formula & space group & system & theory & remark & result \\
\hline
ordered Cd0.5Zn0.5S & P3m1, No. 156 & -1.2% (0001) biaxial strain & AM05 & - & energy relative to the unstrained structure 2.676 meV per atom; half-trace of the in-plane stress tensor (compression negative) -1.364 GPa \\
NaMgAlSe3 & C2/c, No. 15 & - & GGA-PBEsol & without LO-TO splitting & ω_max(Γ) 438 cm^-1 \\